We ran r2SCAN+rVV10 on YInSeS (P-6m2) and found that its band-gap shift per unit pressure is -50.0 meV/GPa, its computed ∂Eg/∂(ln V) is 2.27 eV and its bulk modulus −V(∂P/∂V) is 45.5 GPa.
When BaY2ZnS5 (I4/mcm) is calculated with r²SCAN, the band-gap shift per unit pressure is -25.2 meV/GPa, the computed ∂Eg/∂(ln V) is 1.80 eV, the computed logarithmic volume derivative of the minimum direct bandgap is 1.80 eV and the bulk modulus −V(∂P/∂V) is 71.5 GPa.
We ran r2SCAN+rVV10 on Ba3V2S8 (R-3m) and found that its band-gap shift per unit pressure is -15.5 meV/GPa, its computed ∂Eg/∂(ln V) is 0.68 eV, its computed logarithmic volume derivative of the minimum direct bandgap is 0.52 eV and its bulk modulus −V(∂P/∂V) is 44.0 GPa.
We ran r2SCAN+rVV10 on C3H10BaNO9P3 (P-1) and found that its band-gap shift per unit pressure is 82.4 meV/GPa, its computed ∂Eg/∂(ln V) is -3.12 eV, its computed logarithmic volume derivative of the minimum direct bandgap is -3.73 eV and its bulk modulus −V(∂P/∂V) is 37.9 GPa.
When tetragonal K2TeBr6 is calculated with r2SCAN+rVV10, the band-gap shift per unit pressure is -103 meV/GPa, the computed ∂Eg/∂(ln V) is 1.71 eV, the computed logarithmic volume derivative of the minimum direct bandgap is 0.72 eV and the bulk modulus −V(∂P/∂V) is 16.6 GPa.
We ran r²SCAN on Y2O2Te (I4/mmm) and found that its band-gap shift per unit pressure is 11.8 meV/GPa, its computed ∂Eg/∂(ln V) is -0.99 eV, its computed logarithmic volume derivative of the minimum direct bandgap is -2.05 eV and its bulk modulus −V(∂P/∂V) is 84.3 GPa.
When HfFeRuSi (F-43m) is calculated with r²SCAN, the band-gap shift per unit pressure is 5.3 meV/GPa, the computed ∂Eg/∂(ln V) is -1.24 eV, the computed logarithmic volume derivative of the minimum direct bandgap is -1.32 eV and the bulk modulus −V(∂P/∂V) is 235 GPa.
We ran r2SCAN+rVV10 on ordered SnTe0.5Se1.5 (Pm) and found that its band-gap shift per unit pressure is -39.8 meV/GPa, its computed ∂Eg/∂(ln V) is 0.94 eV, its computed logarithmic volume derivative of the minimum direct bandgap is 0.26 eV and its bulk modulus −V(∂P/∂V) is 23.6 GPa.